DFT results

bond scission of adsorbed CH2CHO that gives CH2CH* and O* on molybdenum (110) | r2SCAN+rVV10//rev-vdW-DF2 (remark: not checked against measurements) | reaction energy with each species adsorbed separately: -1.77 eV
amorphous SiO2 with 4.1 OH per nm², reaction O-H* + Hf(NEtMe)4 → O-Hf(NEtMe)3* + HNEtMe (Hf(NEtMe)4 = tetrakis(ethylmethylamido)hafnium) at a full inhibitor layer of trimethoxy(propyl)silane (bound by Si(nPr)(OMe)3 + H* → SiC5H13O2* + CH4O; 2.8 per nm²), less one molecule per cell,, 1.45 nm² cell | HSE06-D3(BJ)//r2SCAN+rVV10 (remark: not checked against measurements; crowded by its periodic images; from a constrained structure, not a true saddle; one patch of a glass that a learned potential made; the slab has a lower form) | activation barrier from the adsorbed state: 0.23 eV
dissociation of MoO2(HBr)(NH)* into MoO2(NH)* and HBr* on Mo/N-terminated β-Mo2N(001) | harmonic transition-state theory on rev-vdW-DF2 (remark: this method missed its lab check on barriers; only an estimate, as no saddle converged) | log₁₀ of the forward rate constant k_f (s⁻¹) at 200 °C: 7.3 | log₁₀ of the forward rate constant k_f (s⁻¹) at 300 °C: 8.3 | log₁₀ of the forward rate constant k_f (s⁻¹) at 400 °C: 9.0 | log10 of the reverse rate coefficient in s⁻¹ per surface site at 300 °C, for unit coverages of the reacting species: 6.3
SiMe3Cl adsorbed on Ge(100)-(2×1), with one Cl on each dimer atom, undissociated, 0.78 molecules/nm² | HSE06-D3//r2SCAN+rVV10 (remark: not checked against measurements) | E_ad (negative values indicate attraction to the surface): -0.35 eV
wurtzite ZnO [P6_3mc], As-on-Zn substitution, q = +3, defect density 1×10²⁰ cm⁻³, RTA at 300 K, without phonon-carrier scattering | r2SCAN + T-matrix and Boltzmann transport (remark: this method missed its lab check on dopants that give free carriers; the defect's scattering is probably a little low) | phonon frequency at 50% thermal conductivity accumulation: 1.6 THz | MFP at the 50% point of the phonon thermal conductivity accumulation function: 150 nm
cleavage of oxygen from surface-bound CO2, with CO and O both staying adsorbed, on tetragonal WSi2(112) terminated by silicon | optB88-vdW//rev-vdW-DF2 (remark: not checked against measurements; the surface itself rearranges) | reaction energy with each species adsorbed separately: -0.17 eV
interstitial O in amorphous In2O3, at a site where it rests at charge 0 as a peroxide ion, with O bonded to In at 2.12 Å, In at 2.20 Å, and O bonded to In at 2.17 Å, In at 2.21 Å | HSE06 (relaxed in HSE06) (remark: a learned potential made the glass; not checked against measurements, and a related check on crystals missed; one site in one model) | effective electron correlation energy (U): -0.75 eV
V_O near the SiO2/4H-SiC interface, polar (0001) and (000-1) faces, 2.6 Å into the amorphous SiO2 from interface 1, the Si face, (0001), of 4H-SiC against SiO2, at a site bonded to 2 Si, Fermi level at the VBM of 4H-SiC, against O2 molecules | r2SCAN (remark: one site in one model; the carrier is trapped on other atoms nearby; not checked against measurements) | formation energy of the +1 charge state: 5.68 eV
reaction AlH2(Cp)* → AlH(Cp)* + H* on Al-terminated γ-TiAl(110) | optB88-vdW//rev-vdW-DF2 (remark: this method puts whole depositions too far uphill; a bond is so stretched that an adsorbate may be little more than its pieces) | reaction energy with each species adsorbed separately: -0.29 eV
reaction AlH3(N(CH3)3)* → AlH3* + N(CH3)3* on Ru(0001) precovered with 13.8 Al per nm², supercell area of 1.02 nm² | harmonic transition-state theory on r2SCAN+rVV10//rev-vdW-DF2 (remark: the same calculation in rev-vdW-DF2 missed its lab check on clean surfaces' barriers; an adsorbed state may be short-lived; the surface itself rearranges; no saddle, as the path falls straight to the products; may be too fast, as any rise to the separated fragments isn't counted) | log₁₀ of the forward rate constant k_f (s⁻¹) at 200 °C: 13.0 | log₁₀ of the forward rate constant k_f (s⁻¹) at 300 °C: 13.1 | log₁₀ of the forward rate constant k_f (s⁻¹) at 400 °C: 13.1
V_O–H complex near the a-Al2O3/a-InGaZnO4 interface, z = 2.5 Å into amorphous InGaZnO4, with z = 0 at interface 2 | r2SCAN (remark: one site in one model; a nearby site is lower; a lower state of another sort isn't counted; a lower structure may be missing; the passivant doesn't stay bonded at the defect; includes a wider rearrangement of the stack; its depth differs with its charge; not checked against measurements) | hydrogen binding energy with respect to interstitial H 4.7 Å into amorphous InGaZnO4 (positive = bound), Fermi level at the valence-band maximum of amorphous InGaZnO4: 0.53 eV
Al2O3 film on the Si(001) substrate, O vacancy (charge 0; 0.2 Å into the amorphous Al2O3 from the interface; nearest its centre are Si at 1.4 Å, Si at 1.4 Å and O at 1.8 Å) in a stack | PBEsol on HSE06 geometries (remark: atoms' shifts narrowly missed their lab check; one small model of the interface; includes a wider rearrangement of the stack) | defect-induced initial-state ΔE_B(Al 2p) for one atom at a distance of 3.6 Å from the defect center: 0.78 eV | defect-induced initial-state ΔE_B(Al 2p) for one atom at a distance of 3.7 Å from the defect center: 0.42 eV | defect-induced initial-state ΔE_B(Si 2p) for one atom at a distance of 3.8 Å from the defect center: -0.17 eV | defect-induced initial-state ΔE_B(O 1s) for one atom at a distance of 3.9 Å from the defect center: 0.10 eV | defect-induced initial-state ΔE_B(Al 2p) for one atom at a distance of 3.9 Å from the defect center: 0.17 eV
GaN(11-20) clean surface, reaction Al (adatom) + Ga (top layer) → Al (top layer) + Ga (adatom) (an adatom's exchange into the top layer), 1.14 nm² supercell | r2SCAN+rVV10 (remark: its electronic state is in doubt) | ΔZPE‡: -0.02 eV
CoSi [P213], free-standing 1.27 nm thick (111) film, 20 atomic layers, unlike faces with the top one Co-terminated and cut 0.71 Å above the next Si layer | r2SCAN (remark: this method missed its lab check on elements' work functions; magnetic here, unlike the bulk, perhaps spuriously) | average work function of the top and bottom surfaces: 4.87 eV
Si(100)-(2×1) with two H per dimer, one on each dimer atom, reaction SiHCl3 → SiHCl2* + Cl* (opening one of the surface's Si-Si bonds), surface cell area 1.18 nm² | HSE06-D3(BJ)//r2SCAN+rVV10 (remark: r2SCAN+rVV10 missed its lab check on barriers; a lower path may exist) | activation barrier from the adsorbed state: 2.42 eV | apparent activation energy relative to the separated reactants: 1.96 eV
m-HfO2, Mo-on-Hf substitution, charge +1, spin 1/2, about C1 symmetry, nucleus: Hf with 7 O at 2.04 to 2.23 Å, 3.41 Å from the atom with the most spin | HSE06 | Voronoi atomic spin population ρ: 0.005 electrons | PAW-sphere s spin population of the atom: 0.001 electrons | p-orbital spin population in the atom's PAW sphere: 0.001 electrons | N_d↑ − N_d↓ in the atom's PAW sphere: 0.004 electrons
face-centred cubic copper (111) surface carrying one oxygen adatom per surface cell, cell cross-section parallel to the surface: 89 Å² | PBEsol + Boltzmann transport (remark: the same calculation in r2SCAN missed its lab check) | drift-momentum loss fraction 1 − p on electron scattering (specular = 0): 0.447 | thickness-normalized surface resistivity contribution, Δρ·t per surface, thick film: 5.17 μΩ cm nm | defect cross-section for diffuse scattering: 21.8 Å² | ρt (defective) − ρt (clean), scaled to an areal defect density of 1 nm⁻²: 2.52 μΩ cm nm
amorphous 1:2:1 indium-gallium-zinc oxide, Ga atom (bonded to 4 O; 3.56 Å from the defect) at interstitial H (charge -1; as H on metal; nearest metals Zn at 1.6 Å, In at 2.2 Å, Ga at 2.2 Å, Ga at 3.3 Å and Zn at 3.6 Å) | r2SCAN (remark: not checked against measurements; a learned potential made the glass; usually not the lowest form at this charge; includes a lasting rearrangement of the glass; without the cell's charged background, about 0.2 eV higher per unit of positive charge; with the core hole its sign may differ) | Ga 1s XPS binding energy shift (initial-state approximation) referenced to the mean of all Ga sites in the defect-free film: 0.01 eV | defect-induced initial-state shift in the Ga 1s binding energy of the same atom: 0.34 eV
adsorption structure of H2S on bare, non-hydroxylated m-WO3(001), undissociated, 0.92 molecules/nm² | HSE06-D3//r2SCAN+rVV10 (remark: not checked against measurements) | E_ad (negative values indicate attraction to the surface): -0.90 eV
amorphous Si2N2O surface with 1.7 NH2/nm², 3.4 OH/nm² and 3.4 NH/nm², etch step (*NH)(*O)SiF2 + HF(g) + H2O(g) → (*O)SiF3···*NH2 + H2O(g) (HF adding across the Si-N back bond, with H2O as the proton's relay; once the site has reacted with 1 HF), reactant geometry at the Si center: r(Si-F) = 1.58, 1.60 Å, r(Si-O) = 1.62 Å, r(Si-N) = 1.68 Å, in-plane cell area 1.18 nm² | HSE06-D3(BJ)//r2SCAN+rVV10 (remark: one patch of a glass that a learned potential made; one site of one small amorphous model; the surface is metastable, as it has a lower form) | calculated pre-reaction bandgap of the thin slab with surface states: 5.14 eV | energy of the highest occupied state of the initial slab, referenced to vacuum: -6.16 eV | E_LUMO (slab, before reaction, vs. vacuum): -1.03 eV | calculated gap between the highest occupied and lowest unoccupied levels of the thin slab at the TS, including surface states: 5.14 eV
reaction Sc(MeCp)3(g) + 3 Al(C2H5)3(g) → Al3Sc(s) + 3 cyclo[C(CH2)CHCHCHCH](g) + 9 C2H4(g) + 6 H2(g) | ωB97M(2) with measured sublimation enthalpies and rev-vdW-DF2's formation energy of the solid (remark: the same calculation in ωB97M-V missed its lab check) | heat of reaction at 298 K (ΔH): 12.99 eV
YCo2Si2 [I4/mmm] | r2SCAN + spin-orbit coupling (remark: not checked against measurements) | A_FS (sum of spin-up and spin-down): 20.5 Å⁻² | average Fermi velocity: 5.05 ×10⁵ m/s | density of states at the Fermi level: 0.421 states/(eV atom)
clean α-Al2O3(0001), etch step *OH + *OH → *O + H2O(g) (H2O forming from OH and a neighbouring OH; once the site has reacted with 2 HF), 1.37 nm² supercell | rev-vdW-DF2//r2SCAN+rVV10 (remark: not checked against measurements; a better way to the gas may need less; the initial surface may have a lower form) | overall energy barrier, desorption included (largest energy rise from any state to any later state): 2.54 eV
the gas-phase dissociative electron attachment e⁻ + InMe(iPr) → In(iPr) + CH3⁻ | CCSD(T)//ωB97X-D3(BJ) (remark: not checked against measurements) | thermochemical threshold at 0 K: 1.05 eV
aqueous cleavage of the Si-N bond of SiF3-N(SiH3)2 (a cluster model of silicon nitride) by HO2⁻ (keeping its O-O bond), 3 additional explicit water molecules, 1 M etchant, associative mechanism | ωB97M-V/C-PCM//B3LYP-D4 (remark: this method missed its lab check; the change with temperature is unreliable; ωB97M-V's Si-N barriers are far below those from measured etch rates) | log10 of the reaction rate per bond in 1/s from the Eyring equation at 80 °C with 1 M etchant: 0.9
one K atom on a free-standing 1H-MoTe2 sheet with an O impurity on one Te site of the upper surface, adsorbed from above | r2SCAN+rVV10 (remark: this method missed its lab check) | z − z_mid, with z_mid the mid-plane of the sheet: 3.60 Å
gas-phase dissociation SiMeF3⁻ → SiMeF2 + F⁻ | ωB97M-V//ωB97X-D3(BJ) (remark: not checked against measurements; the ion is at best metastable) | dissociation energy at 0 K: 2.79 eV
amorphous 2:1:3 indium-gallium-zinc oxide, O atom (bonded to 1 Ga and 2 Zn at 1.84 to 2.09 Å), pristine structure from quench run 2 | r2SCAN with semicore states (remark: such values missed their lab check; a learned potential made the glass) | ¹⁷O quadrupole coupling C_Q (eQV_zz/h): -3.46 MHz
self-adsorbed W atom on the (310) plane of body-centred cubic W, without surface reconstruction | RPBE + transition-state theory with r2SCAN vibrations (remark: the same calculation in r2SCAN missed its lab check) | log₁₀(D_⊥ / cm² s⁻¹) of the defect at 300 °C, perpendicular to [001]: -25.5 | lg(δD_s) for surface mass transport across [001] (δD_s in cm³/s, 100 °C): -49.4 | lg(δD_s) for surface mass transport across [001] (δD_s in cm³/s, 300 °C): -35.2 | lg(δD_s) for surface mass transport across [001] (δD_s in cm³/s, 400 °C): -31.2
the gas-phase reaction GaF3(OH2) → GaF3 + H2O | a collision-limit estimate on ωB97M-V//PBE0-D3(BJ) (remark: not checked against measurements) | log₁₀ of the upper-bound high-pressure-limit rate coefficient in s⁻¹ at 200 °C: 5.3 | log₁₀ of the upper-bound high-pressure-limit rate coefficient in s⁻¹ at 300 °C: 7.2 | log₁₀ of the upper-bound high-pressure-limit rate coefficient in s⁻¹ at 400 °C: 8.5
wurtzite Zn0.67Mg0.33O with 16.7% Be on the cation sublattice, no applied stress, one quasirandom Zn24Mg16Be8O48 supercell, lowest-energy route found for polarity inversion of 48 f.u., path unconstrained | r2SCAN+rVV10 (remark: not checked against measurements) | polarization switching barrier: 45.7 meV per formula unit
rutile TiO2 [P4_2/mnm], Cl-on-O substitution, each chemical potential set to the energy per atom of the pure element | rev-vdW-DF2 with HSE06 band edges (remark: not converged with the cell's size; not checked against measurements) | formation energy (E_F = E_g/2): 2.43 eV | equilibrium charge state for a mid-gap Fermi level: 1 e